Computed values

Formula & System & Method & Remark & Result \\
\hline
hydroxylated monoclinic HfO2(-111), with 2.3 terminal OH and 2.3 bridging OH per nm² & C atom (in C10H24MoN3; bonded to 3 H and C; 2.3 Å above the adsorbate-free surface's top heavy atom; one of 3 alike) of the adsorbed product of the step O-H* + Mo(NtBu)2(NMe2)2 → O-Mo(NtBu)2(NMe2)* + HNMe2, coverage 0.76 per nm² & HSE06 ΔSCF on r²SCAN+rVV10 geometries & its lab check passed, but had no case like this; the product may have lower forms & C 1s XPS peak position on a binding-energy scale zeroed at the adsorbate-free surface's vacuum level and calibrated with one measured line 289.47 eV \\
α-cristobalite SiO$_2$(101) with OSiMe3 and OH coverages of 2.4 and 2.4 nm⁻² & C atom (in C3H6O2; bonded to 2 H and 2 C) of reacted EtCOOH (turned into C4H9O2 (with CH3 from the slab, on Si)), coverage 0.61 per nm² & PBEsol ΔSCF on r²SCAN+rVV10 geometries & its lab check passed, but had no case like this; one of several forms of this termination; other products may be lower & C 1s XPS peak position on a binding-energy scale zeroed at the adsorbate-free surface's vacuum level and calibrated with one measured line 289.43 eV \\
hydroxylated hexagonal La2O3(0001), with 10.0 OH per nm² & C atom (in C9H17N2Zr; bonded to H, 2 C and Zr; one of 5 alike) of the adsorbed product of the step O-H* + ZrCp(NMe2)3 → O-Zr(C5H5)(NMe2)2* + HNMe2, coverage 0.83 per nm² & HSE06 ΔSCF on r²SCAN+rVV10 geometries & its lab check passed, but had no case like this; one of several forms of this termination; the surface is metastable, as it has a lower form; the product may have lower forms; a little less sure, as it converged slowly & C 1s XPS peak position on a binding-energy scale zeroed at the adsorbate-free surface's vacuum level and calibrated with one measured line 288.53 eV \\
W(110) (clean surface) & C atom (in C6H13S; bonded to 2 H and 2 C; C-C 1.52 Å; one of 3 alike) of reacted HexSH (split into C6H13S (on W) and H (on W)), coverage 0.88 per nm² & r²SCAN ΔSCF on r²SCAN+rVV10 geometries & its lab check passed, but had no case like this; other products may be lower & C 1s binding energy (referenced to the Fermi level, calibrated to one measured line) 284.53 eV \\
Ru(0001)-(2×2) with 0.25 ML of O in hcp sites & C atom (bonded to H and 2 N; C-N 1.32 to 1.33 Å) of intact adsorbed 1,2,4-triazole, coverage 0.99 per nm² & RPBE ΔSCF on r²SCAN+rVV10 geometries & its lab check passed, but had no case like this & C 1s binding energy (referenced to the Fermi level, calibrated to one measured line) 286.03 eV \\
clean MgO(100) surface & C atom (in CHO2; bonded to H and 2 O) of reacted HCOOH (split into CHO2 (on Mg) and H (on O)), coverage 0.71 per nm² & r²SCAN ΔSCF on r²SCAN+rVV10 geometries & other products may be lower; less sure, as electrons probably drifted into a level that the hole pulls down & C 1s XPS peak position on a binding-energy scale zeroed at the adsorbate-free surface's vacuum level and calibrated with one measured line 292.79 eV \\
bare (0001) surface of α-Al$_2$O$_3$ & C atom (bonded to 3 H and N; one of 2 alike) of intact adsorbed SiMe3(NMe2), coverage 0.73 per nm² & HSE06 ΔSCF on r²SCAN+rVV10 geometries & its lab check passed, but had no case like this & C 1s XPS peak position on a binding-energy scale zeroed at the adsorbate-free surface's vacuum level and calibrated with one measured line 291.08 eV \\
Mo(110) (clean surface) & C atom (bonded to 3 C) of intact adsorbed Pt(MeCp)Me3, coverage 0.89 per nm² & r²SCAN ΔSCF on r²SCAN+rVV10 geometries & its lab check passed, but had no case like this; partly dissociated, with a bond stretched by over 18% & C 1s binding energy (referenced to the Fermi level, calibrated to one measured line) 283.88 eV \\
Ir(111) (clean surface) & C atom (in CH3Cl2Si; bonded to 3 H and Si) of reacted SiMeCl3 (split into CH3Cl2Si (on Ir) and Cl (on Ir)), coverage 0.98 per nm² & RPBE ΔSCF on r²SCAN+rVV10 geometries & its lab check passed, but had no case like this; other products may be lower & C 1s binding energy (referenced to the Fermi level, calibrated to one measured line) 283.64 eV \\
gaseous triphenylbismuth (BiPh3) & C atom (bonded to 2 C and Bi; one of 3 alike), isolated molecule & RPBE ΔSCF on r²SCAN+rVV10 geometries & its lab check passed, but lacked some of these elements & C 1s core-electron binding energy (CEBE) relative to vacuum after calibration to a single measured line 289.13 eV; E$_B$(C 1s) − E$_B$(C 1s of C bonded to 4 H in gas-phase CH$_4$) -1.71 eV \\
bare Si(100) in the p(2×2) buckled-dimer reconstruction & C atom (bonded to 3 H and C; one of 2 alike) of intact adsorbed AlMe2(OiPr), coverage 0.85 per nm² & HSE06 ΔSCF on r²SCAN+rVV10 geometries & its lab check passed, but had no case like this; at best metastable, as a reacted form is lower & C 1s XPS peak position on a binding-energy scale zeroed at the adsorbate-free surface's vacuum level and calibrated with one measured line 289.75 eV \\